Q: What does r2SCAN+rVV10 give for the reaction Hf-O + NH3 → Hf-NH2 + H-O of one molecule with one Hf-O bond in amorphous Hf2Si2O5N2 (at one 1.96 Å bond picked for a low product, with the attacked Hf bonded to 6 O, and the leaving O to 2 Hf at an angle of 147° to the bond, at the transition state) (remark: a learned potential made the glass; other bonds change too; the attacked bond doesn't fully break)?
A: The imaginary wavenumber with the rest of the glass held still is 824 cm-1, the distance from the attacked Hf to the leaving O is 2.04 Å, the distance from the attacked Hf to the molecule's N is 2.50 Å, the distance from the molecule's N to the transferred H is 1.36 Å and the distance from the leaving O to the transferred H is 1.18 Å.

Q: What does r2SCAN+rVV10 give for the reaction Si-Si + NH3 → Si-NH2 + H-Si of one molecule with one Si-Si bond in silicon-rich hydrogenated amorphous silicon nitride (SiN:H) with 13% H (modelled as Si52N56H16) (at one 2.34 Å bond picked as typical, with the attacked Si bonded to 3 N and 1 Si, and the leaving Si to 2 N and 2 Si at angles of 98°, 118° and 121° to the bond, at the transition state) (remark: the glass is a bond-switching model; other bonds change too; leaves out any barrier to the bond's final parting)?
A: The imaginary wavenumber with the rest of the glass held still is 1081 cm-1, the distance from the attacked Si to the leaving Si is 2.37 Å, the distance from the attacked Si to the molecule's N is 1.86 Å, the distance from the molecule's N to the transferred H is 1.45 Å and the distance from the leaving Si to the transferred H is 1.90 Å.